First-principles data

crystal, space group, case, method, remark, result
Zr3MoC4, R-3m, -, HSE03, -, V/N 12.1 Å³ per atom
BaVSSe₂, Amm2, spins ferromagnetic, vdW-DF-cx, doubtful: it includes the strain energy of another functional's geometry, heat of formation -1.48 eV/atom
Rh₄NiPt₅, P3m1, on the lattice of Rh4NiCu5, r²SCAN, doubtful, magnetic moment per atom 0.39 Bohr magnetons per atom
MgMnCu₄Al₂, P4/mmm, on the lattice of MgMnCu4Zn2, GGA-PBEsol, -, electronic DOS in a window of about ±0.4 eV centered on the Fermi energy 0.377 states/eV per atom; largest on-site spin moment 3.136 μB
CsTiS₂, R3m, -, GGA-PBEsol, -, elastic stiffness coefficient c33 139.6 GPa; elastic stiffness coefficient c44 33.77 GPa; largest on-site spin moment 0.214 μB; Poisson's ratio (Hill) 0.226; longitudinal sound speed in the polycrystalline material 4.674 km s⁻¹; polycrystalline shear wave velocity 2.782 km s⁻¹
NbCo₂Pt, P4/mmm, -, SevenNet-0 (machine-learned potential), -, V/N 13.6 Å³ per atom
Co₃Ni₄, I4/mmm, "+2.4% uniaxial strain along [001], other dimensions held", PET-OMat-S (machine-learned potential), -, strain energy Es 5.130 meV/atom; σ_uniaxial (tensile > 0) 6.232 GPa
Nb₂GeSe₂, R-3m, -, rev-vdW-DF2, -, heat of formation -0.54 eV/atom